- Cu (Fm-3m), cleavage through a sheet of Ag on Cu sites in the (111) plane, 18.09 Ag per nm² or 1 per primitive cell of the plane, neutral cell, cut between atomic planes 2.06 Å apart: RPBE on rescaled r2SCAN geometries (remark: not checked against measurements) energy per unit cross-sectional area to cleave into two relaxed surfaces 1.402 J/m^2